Calculations on substitutional S on the Al sublattice at the NiAl(110)/N-terminated wurtzite AlN(000-1) coincidence interface (0.93 nm² of interface per solute atom, surface cell ratio 8:11, relative rotation 12.4°, residual AlN strain 3.7% / -2.7%) with RPBE (remark: not checked against measurements; an idealized interface, with no sites tried inside the AlN) yield a segregation energy from a substitutional site in bulk NiAl (negative if bound) (most stable site) of -1.95 eV. Calculations on Ti replacing Al at the coincidence heterointerface of NiAl(110) and the Si-terminated (111) face of 3C-SiC (solute replacing the most compressed Al atom, one per 1.16 nm², 10:14 surface-cell coincidence, 10.9° rotation, strain on SiC 1.4% and -0.6%) with r2SCAN meta-GGA (remark: not checked against measurements; an idealized interface, with no sites tried inside the SiC) yield a segregation energy from a substitutional site in bulk NiAl (negative if bound) of -0.14 eV. Calculations on Ti substituted at Al sites of the NiAl(110)/graphene bilayer coincidence interface (interfacial area of 1.04 nm² per solute, 9:20 surface-cell matching, rotated 30°, strains of 0.8% and -1.2% applied to the graphene) with rev-vdW-DF2 (remark: not checked against measurements; an idealized interface, with no sites tried inside the graphene) yield a segregation energy from a substitutional site in bulk NiAl (negative if bound) (most stable site) of -0.17 eV.